First-principles data

Task: estimate the r²SCAN result for intermetallic La5Rh2Au5 (C2/m).
Answer: N_5d(EF) of La in states/(eV·La atom) 0.77, N_4f(EF) of La in states/(eV·La atom) 0.079, N_4d(EF) of Rh in states/(eV·Rh atom) 0.27 and N_5d(EF) of Au in states/(eV·Au atom) 0.055

Q: What does r²SCAN give for TiCo2Zn (P4/mmm)?
A: The N_3d(EF) of Ti in states/(eV·Ti atom) is 0.21, the N_3d(EF) of Co in states/(eV·Co atom) is 0.25 and the N_3d(EF) of Zn in states/(eV·Zn atom) is 0.014.

Q: What does r²SCAN give for intermetallic Y2PtAu (Amm2)?
A: The N_4d(EF) of Y in states/(eV·Y atom) is 0.74, the N_5d(EF) of Pt in states/(eV·Pt atom) is 0.093 and the N_5d(EF) of Au in states/(eV·Au atom) is 0.043.

Q: What does r²SCAN give for MnFe2SnN (manganese iron tin nitride) (P4/mmm)?
A: The N_3d(EF) of Mn in states/(eV·Mn atom) is 0.44, the N_3d(EF) of Fe in states/(eV·Fe atom) is 0.62, the N_5s(EF) of Sn in states/(eV·Sn atom) is 0.010, the N_5p(EF) of Sn in states/(eV·Sn atom) is 0.19 and the N_2p(EF) of N in states/(eV·N atom) is 0.064.

Task: estimate the r²SCAN result for intermetallic CrCo2Ni (R-3m).
Answer: N_3d(EF) of Cr in states/(eV·Cr atom) 0.64, N_3d(EF) of Co in states/(eV·Co atom) 0.83 and N_3d(EF) of Ni in states/(eV·Ni atom) 0.83

Task: estimate the r²SCAN result for LaGe (Pnma).
Answer: N_5d(EF) of La in states/(eV·La atom) 1.00, N_4f(EF) of La in states/(eV·La atom) 0.085, N_4s(EF) of Ge in states/(eV·Ge atom) 0.035 and N_4p(EF) of Ge in states/(eV·Ge atom) 0.26

Task: estimate the r²SCAN result for fluorite-type SmH2.
Answer: N_5d(EF) of Sm in states/(eV·Sm atom) 0.65 and N_1s(EF) of H in states/(eV·H atom) 0.005

Task: estimate the r²SCAN result for intermetallic Ca2AgSn8 (P4/mmm).
Answer: N_3d(EF) of Ca in states/(eV·Ca atom) 0.31, N_4d(EF) of Ag in states/(eV·Ag atom) 0.092, N_5s(EF) of Sn in states/(eV·Sn atom) 0.096 and N_5p(EF) of Sn in states/(eV·Sn atom) 0.41

Q: What does r²SCAN give for BaMg4Si2 (barium magnesium silicide) (Cmmm)?
A: The N_5d(EF) of Ba in states/(eV·Ba atom) is 0.41 and the N_3p(EF) of Si in states/(eV·Si atom) is 0.26.

Task: estimate the r²SCAN result for ordered SrIn0.5Ga1.5 (Cm).
Answer: N_4d(EF) of Sr in states/(eV·Sr atom) 0.14, N_5s(EF) of In in states/(eV·In atom) 0.024, N_5p(EF) of In in states/(eV·In atom) 0.14, N_4s(EF) of Ga in states/(eV·Ga atom) 0.039 and N_4p(EF) of Ga in states/(eV·Ga atom) 0.15

Task: estimate the r²SCAN result for intermetallic VNi6Rh2 (C2/m).
Answer: N_3d(EF) of V in states/(eV·V atom) 0.67, N_3d(EF) of Ni in states/(eV·Ni atom) 0.81 and N_4d(EF) of Rh in states/(eV·Rh atom) 0.56

Q: What does r²SCAN give for LiLaGe2 (lithium lanthanum germanide) (Pnma)?
A: The N_5d(EF) of La in states/(eV·La atom) is 0.50, the N_4f(EF) of La in states/(eV·La atom) is 0.062, the N_4s(EF) of Ge in states/(eV·Ge atom) is 0.014 and the N_4p(EF) of Ge in states/(eV·Ge atom) is 0.16.

Task: estimate the r²SCAN result for LiLaZn2Ge2 (lithium lanthanum zinc germanide) (P-3m1).
Answer: N_5d(EF) of La in states/(eV·La atom) 0.19, N_4f(EF) of La in states/(eV·La atom) 0.063, N_3d(EF) of Zn in states/(eV·Zn atom) 0.004, N_4s(EF) of Ge in states/(eV·Ge atom) 0.003 and N_4p(EF) of Ge in states/(eV·Ge atom) 0.14

Task: estimate the r²SCAN result for intermetallic Ta3Mo2Fe (P4/mmm).
Answer: N_5d(EF) of Ta in states/(eV·Ta atom) 0.37, N_4d(EF) of Mo in states/(eV·Mo atom) 0.59 and N_3d(EF) of Fe in states/(eV·Fe atom) 0.51

Q: What does r²SCAN give for ScZr2Rh (I4/mmm)?
A: The N_3d(EF) of Sc in states/(eV·Sc atom) is 0.82, the N_4d(EF) of Zr in states/(eV·Zr atom) is 1.29 and the N_4d(EF) of Rh in states/(eV·Rh atom) is 0.62.

Q: What does r²SCAN give for intermetallic La3PtSn3 (C2/m)?
A: The N_5d(EF) of La in states/(eV·La atom) is 0.75, the N_4f(EF) of La in states/(eV·La atom) is 0.060, the N_5d(EF) of Pt in states/(eV·Pt atom) is 0.16, the N_5s(EF) of Sn in states/(eV·Sn atom) is 0.019 and the N_5p(EF) of Sn in states/(eV·Sn atom) is 0.25.